| Crystal | Space group | Theory | Result |
|---|---|---|---|
| BaPdZn2Ga | #44 | r2SCAN | mean Bader basin volume V_Bader of Ba 26.2 Å³; mean Bader basin volume V_Bader of Pd 23.3 Å³; mean Bader basin volume V_Bader of Zn 19.0 Å³; mean Bader basin volume V_Bader of Ga 21.0 Å³ |
| TaFeP2 | #62 | r2SCAN | mean Bader basin volume V_Bader of Ta 12.7 Å³; mean Bader basin volume V_Bader of Fe 10.3 Å³; mean Bader basin volume V_Bader of P 16.2 Å³ |